Simulation summary

formula	symmetry	functional	remark	density of states within about 0.2 eV of the Fermi energy [states/eV per atom]	spin polarization around the Fermi energy [%]	largest atomic spin magnetic moment [Bohr magnetons]
Bi2Fe	Pnnm	hybrid DFT (HSE06)	doubtful: the cell isn't fully relaxed	0.269	51.98	3.126